Q: What does DFT-r2SCAN give for AsNdS [Pnma, orthorhombic]?
A: The absolute value of eQV_zz/h at the sulfur nucleus is 4.09 MHz and the highest pure quadrupole resonance frequency of sulfur is 2.07 MHz.

Q: What does DFT-r2SCAN give for BaIn$_{2}$La [P4/mmm, tetragonal]?
A: The absolute value of eQV_zz/h at the lanthanum nucleus is 48.4 MHz, the highest pure quadrupole resonance frequency of lanthanum is 10.4 MHz, the main component V$_{zz}$ of the EFG tensor at In is 2.25 ×10²¹ V/m², the asymmetry parameter η of the In EFG tensor is 0.00, the absolute value of eQV_zz/h at the indium nucleus is 41.9 MHz and the highest pure quadrupole resonance frequency of indium is 6.99 MHz.

Q: What does r²SCAN+rVV10 give for K2NaCaCl5 [Cmc21]?
A: The absolute value of eQV_zz/h at the calcium nucleus is 1.53 MHz and the highest pure quadrupole resonance frequency of calcium is 0.309 MHz.

Q: What does DFT-r2SCAN give for Ge$_{2}$LaMnNb [I-4m2, tetragonal]?
A: The absolute value of eQV_zz/h at the niobium nucleus is 19.4 MHz, the highest pure quadrupole resonance frequency of niobium is 3.23 MHz, the main component V$_{zz}$ of the EFG tensor at Mn is 2.98 ×10²¹ V/m², the asymmetry parameter η of the Mn EFG tensor is 0.00, the absolute value of eQV_zz/h at the manganese nucleus is 23.8 MHz and the highest pure quadrupole resonance frequency of manganese is 7.13 MHz.

Q: What does r²SCAN+U+rVV10 give for H$_{4}$LiMnO$_{14}$P$_{4}$ [P-1, triclinic]?
A: The absolute value of eQV_zz/h at the manganese nucleus is 17.2 MHz and the highest pure quadrupole resonance frequency of manganese is 4.92 MHz.

Task: estimate the DFT-r2SCAN result for LaRh$_{2}$SiZn [P4/nmm, tetragonal].
Answer: absolute value of eQV_zz/h at the zinc nucleus 0.794 MHz, highest pure quadrupole resonance frequency of zinc 0.238 MHz, main component V$_{zz}$ of the EFG tensor at Si -1.75 ×10²¹ V/m² and asymmetry parameter η of the Si EFG tensor 0.00

Task: estimate the r²SCAN+rVV10 result for Ba$_{2}$BiPd$_{2}$ [Immm, orthorhombic].
Answer: absolute value of eQV_zz/h at the palladium nucleus 206 MHz, highest pure quadrupole resonance frequency of palladium 61.3 MHz, main component V$_{zz}$ of the EFG tensor at Bi -52.3 ×10²¹ V/m², asymmetry parameter η of the Bi EFG tensor 0.51, absolute value of eQV_zz/h at the bismuth nucleus 534 MHz and highest pure quadrupole resonance frequency of bismuth 87.1 MHz

Task: estimate the DFT-r2SCAN result for ZrGaSn [Cmcm].
Answer: absolute value of eQV_zz/h at the gallium nucleus 26.8 MHz, highest pure quadrupole resonance frequency of gallium 14.3 MHz, main component V$_{zz}$ of the EFG tensor at Sn -13.4 ×10²¹ V/m² and asymmetry parameter η of the Sn EFG tensor 0.23

Q: What does DFT-r2SCAN give for BaF$_{6}$IrLi [P312, trigonal]?
A: The absolute value of eQV_zz/h at the barium nucleus is 75.0 MHz, the highest pure quadrupole resonance frequency of barium is 37.5 MHz, the main component V$_{zz}$ of the EFG tensor at F is 14.0 ×10²¹ V/m² and the asymmetry parameter η of the F EFG tensor is 0.16.

Task: estimate the r²SCAN+rVV10 result for Bi$_{2}$S$_{6}$ScTl$_{3}$ [C2/m, monoclinic].
Answer: absolute value of eQV_zz/h at the scandium nucleus 3.02 MHz and highest pure quadrupole resonance frequency of scandium 0.614 MHz

Q: What does DFT-r2SCAN give for AsO$_{6}$RbRu [P312, trigonal]?
A: The absolute value of eQV_zz/h at the ruthenium nucleus is 452 MHz, the highest pure quadrupole resonance frequency of ruthenium is 136 MHz, the main component V$_{zz}$ of the EFG tensor at As is 1.29 ×10²¹ V/m², the asymmetry parameter η of the As EFG tensor is 0.00, the absolute value of eQV_zz/h at the arsenic nucleus is 9.68 MHz and the highest pure quadrupole resonance frequency of arsenic is 4.84 MHz.

Q: What does r²SCAN+rVV10 give for AsCdIZn [R3m, rhombohedral]?
A: The absolute value of eQV_zz/h at the iodine nucleus is 6.44 MHz and the highest pure quadrupole resonance frequency of iodine is 1.93 MHz.

Task: estimate the DFT-r2SCAN result for Al$_{4}$GaPd$_{3}$Sr$_{2}$ [P-4m2, tetragonal].
Answer: absolute value of eQV_zz/h at the gallium nucleus 23.0 MHz and highest pure quadrupole resonance frequency of gallium 11.5 MHz

Q: What does DFT-r2SCAN give for Au2PdAl [P4/mmm]?
A: The absolute value of eQV_zz/h at the aluminum nucleus is 1.57 MHz and the highest pure quadrupole resonance frequency of aluminum is 0.472 MHz.

Q: What does r²SCAN+rVV10 give for KSbZn [P-6m2, hexagonal]?
A: The absolute value of eQV_zz/h at the zinc nucleus is 32.9 MHz, the highest pure quadrupole resonance frequency of zinc is 9.88 MHz, the main component V$_{zz}$ of the EFG tensor at Sb is -9.98 ×10²¹ V/m², the asymmetry parameter η of the Sb EFG tensor is 0.00, the absolute value of eQV_zz/h at the antimony nucleus is 131 MHz and the highest pure quadrupole resonance frequency of antimony is 39.3 MHz.

Task: estimate the DFT-r2SCAN result for BNa$_{2}$O$_{3}$Rb [Pmmn, orthorhombic].
Answer: absolute value of eQV_zz/h at the sodium nucleus 2.09 MHz, highest pure quadrupole resonance frequency of sodium 1.11 MHz, main component V$_{zz}$ of the EFG tensor at B 2.65 ×10²¹ V/m², asymmetry parameter η of the B EFG tensor 0.09, absolute value of eQV_zz/h at the boron nucleus 2.60 MHz and highest pure quadrupole resonance frequency of boron 1.30 MHz

Q: What does r²SCAN+rVV10 give for GdBrF2 [R-3m]?
A: The absolute value of eQV_zz/h at the bromine nucleus is 12.7 MHz and the highest pure quadrupole resonance frequency of bromine is 6.35 MHz.

Task: estimate the DFT-r2SCAN result for Au$_{3}$InPd$_{4}$ [I4/mmm, tetragonal].
Answer: absolute value of eQV_zz/h at the indium nucleus 64.7 MHz and highest pure quadrupole resonance frequency of indium 10.8 MHz

Task: estimate the DFT-r2SCAN result for AsClZn$_{2}$ [I-42d, tetragonal].
Answer: absolute value of eQV_zz/h at the arsenic nucleus 1.92 MHz, highest pure quadrupole resonance frequency of arsenic 0.958 MHz, main component V$_{zz}$ of the EFG tensor at Cl 0.87 ×10²¹ V/m², asymmetry parameter η of the Cl EFG tensor 0.00, absolute value of eQV_zz/h at the chlorine nucleus 1.72 MHz and highest pure quadrupole resonance frequency of chlorine 0.861 MHz

Q: What does DFT-r2SCAN give for TiTa2S4 [C2/m]?
A: The absolute value of eQV_zz/h at the tantalum nucleus is 436 MHz and the highest pure quadrupole resonance frequency of tantalum is 91.1 MHz.

Q: What does DFT-r2SCAN give for CoOSeSr [P6$_{3}$mc, hexagonal]?
A: The absolute value of eQV_zz/h at the cobalt nucleus is 32.4 MHz, the highest pure quadrupole resonance frequency of cobalt is 6.89 MHz, the main component V$_{zz}$ of the EFG tensor at O is 3.68 ×10²¹ V/m², the asymmetry parameter η of the O EFG tensor is 0.06, the absolute value of eQV_zz/h at the oxygen nucleus is 2.28 MHz and the highest pure quadrupole resonance frequency of oxygen is 0.682 MHz.

Q: What does DFT-r2SCAN give for Ge$_{4}$La$_{2}$MgPd$_{3}$ [P-4m2, tetragonal]?
A: The absolute value of eQV_zz/h at the magnesium nucleus is 2.38 MHz and the highest pure quadrupole resonance frequency of magnesium is 0.713 MHz.

Q: What does DFT-r2SCAN give for AlBiO$_{6}$Te [P312, trigonal]?
A: The absolute value of eQV_zz/h at the oxygen nucleus is 6.25 MHz and the highest pure quadrupole resonance frequency of oxygen is 1.74 MHz.

Task: estimate the DFT-r2SCAN result for VRuIr6 [P4/mmm].
Answer: absolute value of eQV_zz/h at the ruthenium nucleus 21.4 MHz and highest pure quadrupole resonance frequency of ruthenium 6.42 MHz

Q: What does r²SCAN+U+rVV10 give for Br$_{6}$CsCuMn [P1, triclinic]?
A: The absolute value of eQV_zz/h at the copper nucleus is 60.3 MHz, the highest pure quadrupole resonance frequency of copper is 30.9 MHz, the main component V$_{zz}$ of the EFG tensor at Mn is -0.47 ×10²¹ V/m², the asymmetry parameter η of the Mn EFG tensor is 0.52, the absolute value of eQV_zz/h at the manganese nucleus is 3.77 MHz and the highest pure quadrupole resonance frequency of manganese is 1.08 MHz.

Task: estimate the DFT-r2SCAN result for Ge$_{2}$Ni$_{4}$Sr [I4/mcm, tetragonal].
Answer: absolute value of eQV_zz/h at the nickel nucleus 8.19 MHz, highest pure quadrupole resonance frequency of nickel 4.23 MHz, main component V$_{zz}$ of the EFG tensor at Ge -6.45 ×10²¹ V/m², asymmetry parameter η of the Ge EFG tensor 0.70, absolute value of eQV_zz/h at the germanium nucleus 30.6 MHz and highest pure quadrupole resonance frequency of germanium 4.89 MHz

Task: estimate the DFT-r2SCAN result for AlCu$_{2}$Hf$_{2}$InPt$_{2}$ [P-4m2, tetragonal].
Answer: absolute value of eQV_zz/h at the indium nucleus 11.9 MHz, highest pure quadrupole resonance frequency of indium 1.98 MHz, main component V$_{zz}$ of the EFG tensor at Al 0.18 ×10²¹ V/m², asymmetry parameter η of the Al EFG tensor 0.00, absolute value of eQV_zz/h at the aluminum nucleus 0.624 MHz and highest pure quadrupole resonance frequency of aluminum 0.187 MHz

Task: estimate the DFT-r2SCAN result for B$_{6}$Nb$_{2}$Ta [P6/mmm, hexagonal].
Answer: absolute value of eQV_zz/h at the niobium nucleus 34.4 MHz, highest pure quadrupole resonance frequency of niobium 5.74 MHz, main component V$_{zz}$ of the EFG tensor at B 0.06 ×10²¹ V/m², asymmetry parameter η of the B EFG tensor 0.41, absolute value of eQV_zz/h at the boron nucleus 0.063 MHz and highest pure quadrupole resonance frequency of boron 0.033 MHz

Q: What does r²SCAN+U give for AsNiO$_{6}$Rh [P-31c, trigonal]?
A: The absolute value of eQV_zz/h at the oxygen nucleus is 5.70 MHz and the highest pure quadrupole resonance frequency of oxygen is 1.66 MHz.

Task: estimate the DFT-r2SCAN result for In$_{3}$Mg$_{6}$Sr$_{2}$ [P-62m, hexagonal].
Answer: absolute value of eQV_zz/h at the indium nucleus 82.2 MHz and highest pure quadrupole resonance frequency of indium 13.3 MHz

Task: estimate the DFT-r2SCAN result for GdO$_{6}$RuSr$_{2}$ [C2/m, monoclinic].
Answer: absolute value of eQV_zz/h at the gadolinium nucleus 174 MHz, highest pure quadrupole resonance frequency of gadolinium 89.0 MHz, main component V$_{zz}$ of the EFG tensor at Ru 0.75 ×10²¹ V/m², asymmetry parameter η of the Ru EFG tensor 0.43, absolute value of eQV_zz/h at the ruthenium nucleus 8.38 MHz and highest pure quadrupole resonance frequency of ruthenium 2.43 MHz

Q: What does r²SCAN+rVV10 give for C$_{22}$H$_{15}$NOS [P-1, triclinic]?
A: The absolute value of eQV_zz/h at the nitrogen nucleus is 3.58 MHz, the highest pure quadrupole resonance frequency of nitrogen is 2.99 MHz, the main component V$_{zz}$ of the EFG tensor at S is 17.3 ×10²¹ V/m², the asymmetry parameter η of the S EFG tensor is 0.85, the absolute value of eQV_zz/h at the sulfur nucleus is 29.0 MHz and the highest pure quadrupole resonance frequency of sulfur is 16.1 MHz.